{"compound": "Tc2CoBe3", "space_group": "P6_3/mmc", "method": "DFT-r2SCAN", "volume per atom [Å³ per atom]": 10.0}
{"compound": "BaV6O11", "space_group": "P6_3/mmc", "method": "DFT-r2SCAN", "volume per atom [Å³ per atom]": 10.7}
{"compound": "KTlPb2S3", "space_group": "P-1", "method": "r²SCAN+rVV10", "volume per atom [Å³ per atom]": 30.1}
{"compound": "K2NaBi", "space_group": "P6_3/mmc", "method": "r²SCAN+rVV10", "volume per atom [Å³ per atom]": 38.7}